Computed values

r2SCAN+rVV10 run on Ba12Pt5P [C2/m] finished: density of states at the Fermi level with spin-orbit coupling = 0.65 per eV per atom
DFT (r2SCAN) run on Ta2CrPt9 [P4/mmm] finished: net spin moment = 0.4 μB/atom
r2SCAN+rVV10 run on Na2Ag2ThTe4 [C2/m] finished: convex hull distance ΔE_hull = 8 meV atom⁻¹, energy of cohesion = 3.70 eV atom⁻¹, density = 6.31 g/cm³, ΔH_f (incl. SOC) = -0.916 eV atom⁻¹
DFT (r2SCAN) run on α-cristobalite silicon dioxide finished: in-plane (ab) electron effective mass = 0.55 m₀, electron effective mass along c = 0.54 m₀ [experiment: SiO2 (amorphous): electron mass = 0.5 m_e (film, tunnelling effective mass, thermally grown thin oxide, Fowler-Nordheim tunnelling)]
DFT (r2SCAN) run on Sc2CoPd [Fm-3m] finished: density of states at the Fermi level = 0.46 per eV per atom
r2SCAN+rVV10 run on Rb2Ce2PaSe6 [C2/m] finished: conduction-band density-of-states effective mass = 17 m₀, CB effective density of states at 300 K = 1.7e+21 per cm³, spacing of the two lowest conduction bands in the spin channel of the CBM = 0.00 eV, opposite-spin CB edge relative to the overall CB minimum = 0.14 eV, hole DOS mass m_dh = 14 m₀, effective density of states for holes at T = 300 K = 1.3e+21 per cm³
DFT (r2SCAN) run on C15 titanium diberyllide finished: small-sphere absorption in water over the 400–700 nm range = 16 μm²/μm³, small-sphere absorption in water over the 700–1350 nm range = 5.5 μm²/μm³
DFT (r2SCAN) run on TmTl [Pm-3m] finished: second-order elastic constant C11 = 73.5 GPa, second-order elastic constant C12 = 57.9 GPa, second-order elastic constant C44 = 33.3 GPa
DFT (r2SCAN) run on ZrCoPdIn [F-43m] finished: shear modulus = 61.9 GPa, elastic modulus (E) = 162 GPa, transverse contraction ratio = 0.31, density = 9.10 g/cm³, bulk modulus of elasticity = 144 GPa, universal anisotropy = 1.0
DFT (r2SCAN) run on TiVGeC [P-3m1] finished: unscreened Drude ħω_p = 4.00 eV, lowest principal unscreened plasma frequency = 2.89 eV, lowest plasmon excitation energy = 20.98 eV, opaque-surface solar absorptance α_sol = 45 %, T_vis of a 10 nm film = 27 %, width of the hyperbolic region = 0.00 eV
DFT (r2SCAN) run on Ca3NpHf2N6 [C2/m] finished: Np-projected spin moment magnitude from a calculation with spin-orbit coupling = 2.34 μB
DFT (r2SCAN) run on GaAl5 [Cmmm] finished: main component V_zz of the EFG tensor at Ga = 0.48 ×10²¹ V/m², EFG asymmetry (Ga) = 0.83, Ga quadrupolar coupling constant C_Q (absolute value) = 1.98 MHz, highest pure quadrupole resonance frequency of gallium = 1.09 MHz